Computed values

1. RbCu2SnF8 (P-1): HSE06 computed bandgap energy 0.44 eV
2. calcium chromate (Cmcm): HSE06 computed bandgap energy 3.68 eV
3. ThPu2Se3 (C2/m): HSE06 computed bandgap energy 0.00 eV
4. Ba2Sb2O5 (Pnma): r²SCAN computed bandgap energy 2.81 eV
5. C22H40N10O8 (P-1): r2SCAN+rVV10 computed bandgap energy 4.09 eV
6. Dy2Te4O11 (C2/c): HSE06 (remark: 4f levels left out) computed bandgap energy 4.63 eV
7. K2PdTeSe (Imm2): r2SCAN+rVV10 computed bandgap energy 0.90 eV
8. KAs4O6(N3) (P6/mmm): HSE06 computed bandgap energy 4.12 eV